Simulation summary

* 4H-SiC (space group P63mc, no. 186), O_i–Ga_Si complex, 4H polytype, charge 0, spin 1/2, on the quasi-cubic site of Si, about Cs symmetry, nucleus: Si with 4 C at 1.86 to 1.89 Å, 4.46 Å from the atom with the most spin, mean of 2 alike: PBEsol on HSE06 geometries (remark: the isotropic part lacks core polarization) isotropic hyperfine interaction with the ²⁹Si nucleus -14.4 MHz, ²⁹Si anisotropic hyperfine parameter b (with A∥ = a + 2b) -1.62 MHz